DFT results

| formula | space group | system | method | remark | result |
|---|---|---|---|---|---|
| Ge2SiN4 | Imma | neutral Vac_Ge center (4-fold site), 28-atom cell | LAK | - | net μ_spin per cell 0.037 μ_B; largest single-site spin moment (m_max) 0.090 μ_B |
| Ag5CuSn2 | Pm | Au_Ag center (site 1 of 5), 1 in 20 | DFT (PBEsol) | - | lattice parameter a 5.055 Å; lattice constant b 4.673 Å; c lattice constant 5.928 Å; ⟨d⟩ from the doped site to its 12 NNs 2.917 Å; ΔV_atom/V_atom 0.092 % |
| HfSn2S5Se | - | two-dimensional structure | DFT (PBEsol) | - | electron affinity (EA) 5.67 eV |
| TiPt2S2Se4 | Cm | - | PBE+D3(BJ) | - | volume per atom 19.9 Å^3/atom |
| MoRe | R-3m | (10-10) facet, 5.6 Å film | DFT (PBE) | - | near-Fermi-level density of states (DOS, window half-width ≈ 0.2 eV) 1.288 states/eV per atom |
| ordered Si0.5Ge0.25Sn0.25 | P3m1 | Bi_Sn center (next to 3 Ge and 1 Si), 25% Bi | DFT-LDA | doubtful | near-Fermi-level density of states (DOS, window half-width ≈ 0.4 eV) 0.246 states/eV per atom |
| GaAlO3 | R3c | (11-20) facet, 7.4 Å film | DFT (PBE) | - | electron affinity (EA) 4.89 eV |
| MnBi2Te4 | R-3m | two-dimensional structure, 1 layer | r²SCAN+D3(BJ) | - | largest single-site spin moment (m_max) 4.378 μ_B |
| Ta2NbCo8Al | C2/m | - | MACE-MPA-0 (machine-learned potential) | - | aggregate shear-wave velocity V_S 2.839 km/s; Debye temperature from elastic constants 409.7 K |
| ordered Al0.5Ga0.5N | P3m1 | neutral Vac_Ga center, 36-atom cell | DFT (PBE) | - | mean radial displacement of the defect's first coordination shell (positive outward) 0.177 Å; largest host-atom relaxation distance 0.196 Å |
| RuNiAl4 | R-3m | (11-20) surface, 8.1 Å film | PET-OMat-S (machine-learned potential) | - | surface formation energy 1.37 J m⁻² |
| In2NP | P3m1 | - | PBE+D3(BJ) | doubtful: it includes the strain energy of another functional's geometry | enthalpy of formation 0.10 eV per atom |